Formula  Theory  Remark  Result
melt-quenched amorphous GaInZnOx (Ga:In:Zn = 38:34:28)  r²SCAN+rVV10  a learned potential made the glass  harmonic cV at 500 K 0.503 J g⁻¹ K⁻¹; harmonic cV at 600 K 0.518 J g⁻¹ K⁻¹
melt-quenched amorphous Ti0.33Pb0.28Nb0.2Si0.19O1.82  r²SCAN+rVV10  a learned potential made the glass; the cells have voids  harmonic cV at 500 K 0.483 J g⁻¹ K⁻¹; harmonic cV at 600 K 0.502 J g⁻¹ K⁻¹
melt-quenched amorphous Ge0.55Ta0.45O2.23  r²SCAN+rVV10  a learned potential made the glass  harmonic cV at 100 K 0.158 J g⁻¹ K⁻¹; harmonic cV at 150 K 0.232 J g⁻¹ K⁻¹; harmonic cV at 200 K 0.289 J g⁻¹ K⁻¹; harmonic cV at 250 K 0.333 J g⁻¹ K⁻¹; harmonic cV at 300 K 0.367 J g⁻¹ K⁻¹; harmonic cV at 400 K 0.414 J g⁻¹ K⁻¹
amorphous Sn65In20W15 oxide  r²SCAN+rVV10  a learned potential made the glass  harmonic cV at 100 K 0.154 J g⁻¹ K⁻¹; harmonic cV at 150 K 0.226 J g⁻¹ K⁻¹; harmonic cV at 200 K 0.282 J g⁻¹ K⁻¹; harmonic cV at 250 K 0.325 J g⁻¹ K⁻¹; harmonic cV at 300 K 0.356 J g⁻¹ K⁻¹; harmonic cV at 400 K 0.397 J g⁻¹ K⁻¹